First-principles data

band alignment (HSE06, as a correction to r2SCAN+rVV10) gives the (1 0 0) surface plane of strontium bismuth tantalum oxide Sr2BiTaO6 (P21/c) (against: Si) (remark: about 0.6 eV less on a face of like energy) a HSE06 hole injection barrier from silicon at the most stable surface of -0.64 eV and a HSE06 limiting injection barrier from Si of -0.64 eV.
band alignment (HSE06, as a correction to r2SCAN+rVV10) predicts that the (100) surface of ZnTi2O2(AsO4)2 (P21/c) (against: Si) (remark: about 0.4 eV less on a face of like energy) has a HSE06 hole injection barrier from silicon at the most stable surface of 3.63 eV.